DFT results

Q: What does WC give for fluorite-type PtSn2 (space group Fm-3m) (-2.4% biaxial strain in the (110) plane)?
A: The DOS within ~0.2 eV of EF is 0.355 states/eV per atom and the average Fermi velocity is 8.467 10⁵ m/s.

Q: What does LDA give for dicopper tin trisulfide (space group Imm2)?
A: The DOS within ~0.2 eV of EF is 0.068 states/eV per atom.